Computed values

[HISS] ZrSHBr, free-standing 2D crystal: theoretical widest band gap in the vicinity of the Fermi level = 3.465 eV, theoretical ε(lowest unoccupied) − ε(highest occupied) = 3.465 eV
[r²SCAN+D3(BJ)-ATM] Ti4VGa5 in P4/mmm, (110) surface, 7.7 Å film: vacuum work function = 4.12 eV
[HSE03] IrRhPd (10-10) surface in P-3m1, trigonal, 4.7 Å thin film (remark: doubtful: it includes the strain energy of another functional's geometry): surface energy per unit area = 2.28 J/m²
[PET-OMat-S (machine-learned potential)] Be2Zn5S4Se3 in R3m, rhombohedral, Sb incorporated on the Se sublattice (site 1 of 3), 1/9 substitution: substitution energy = 2.78 eV